First-principles data

| Crystal | Symmetry | System | Functional | Remark | e²Qq/h of ¹¹⁵In [MHz] | Asymmetry parameter of the electric-field-gradient (EFG) tensor | Voronoi spin population of the atom [electrons] | N_s↑ − N_s↓ in the atom's PAW sphere [electrons] | Spin-up minus spin-down p occupation in the atom's PAW sphere [electrons] |
|---|---|---|---|---|---|---|---|---|---|
| bixbyite In2O3 | Ia-3 | Ge on In's site next to Zn on In's site, charge +1, spin 1/2, on the In site with 6 O at a mean 2.18 Å and the In site with 6 O at a mean 2.19 Å, about C1 symmetry, nucleus: In with 6 O at 2.16 to 2.26 Å, 2.26 Å from the atom with the most spin | DFT-HSE06 | a lower, rearranged state exists | 163 | 0.38 | -0.005 | -0.003 | -0.004 |